- pristine GaN(10-10), recoil ejection of Ga from the surface, Ga recoil perpendicular to and away from the surface, site 0.26 Å below the outermost atom, 3 Ga–N surface bonds, cell area 0.99 nm², 0 K: HSE06 on r2SCAN geometries (remark: not checked against measurements) frozen-atom removal energy (to take neutral Ga far away with every atom frozen) 9.19 eV
- gold (No. 225), B interstitial, lowest-energy site, B coordinated by 6 Au, B from B2H6 with H2 released: PBEsol on rescaled r2SCAN geometries (remark: the same calculation in r2SCAN missed its lab check on heats of solution) solution energy (without zero-point energy) 1.65 eV, solution energy (with zero-point energy from r2SCAN) 1.30 eV